First-principles data

| crystal | space group | system | functional | remark | result |
|---|---|---|---|---|---|
| ordered Sc0.125Al0.875N | Cm, No. 8 | Sc-site Cr (Cr_Sc) | r2SCAN with HSE06 band edges | - | ZPL energy for hole capture by the 0 charge state 3.19 eV; relaxation energy E_rel (hole capture, initial charge 0) 0.72 eV; mean phonon energy ħω for hole capture at q = 0 85 meV; lower limit on the Huang–Rhys factor for hole capture by a center of charge 0 8.5; classical energy barrier for hole capture by multiphonon emission at charge 0 2.13 eV; emission peak energy for radiative hole capture in charge state 0 2.47 eV |
| TiVF6 | Fm-3m, No. 225 | (110) face, outermost layer 2 F, subsurface TiVF2, from the bulk band edges | HSE06 | - | CBM depth below vacuum 4.54 eV |
| TaRuAs | F-43m | S on As's site | DD-RSH-CAM | - | (+1/0) donor level above the valence band 1.12 eV; (+1/0) donor level below the conduction band 0.00 eV |
| Sr4As2O | I4/mmm, No. 139 | missing Sr atom (v_Sr), Wyckoff position 4c at (0, 0.5, 0), growth conditions giving the defect its lowest formation energy | r2SCAN+rVV10 with HSE06 band edges | further charges may be stable | energy of defect formation with the Fermi level at the gap centre 0.97 eV |